When Cs2Rb2RuO4 [C2/m] is calculated with r2SCAN, the average atomic basin volume of cesium from Bader analysis is 34.1 Å^3, the average atomic basin volume of rubidium from Bader analysis is 26.1 Å^3, the average atomic basin volume of ruthenium from Bader analysis is 18.7 Å^3 and the average atomic basin volume of oxygen from Bader analysis is 16.4 Å^3.
We ran r2SCAN+U on La2CuRhO6 [P2_1/m] and found that its average atomic basin volume of lanthanum from Bader analysis is 17.5 Å^3, its average atomic basin volume of copper from Bader analysis is 8.5 Å^3, its average atomic basin volume of rhodium from Bader analysis is 10.9 Å^3 and its average atomic basin volume of oxygen from Bader analysis is 11.6 Å^3.
When Mg2In3Ga4 [C2/c] is calculated with r2SCAN, the average atomic basin volume of magnesium from Bader analysis is 7.8 Å^3, the average atomic basin volume of indium from Bader analysis is 27.4 Å^3 and the average atomic basin volume of gallium from Bader analysis is 23.7 Å^3.
We ran r2SCAN on lithium platinate [C2/m] and found that its average atomic basin volume of lithium from Bader analysis is 3.0 Å^3, its average atomic basin volume of platinum from Bader analysis is 12.2 Å^3 and its average atomic basin volume of oxygen from Bader analysis is 12.5 Å^3.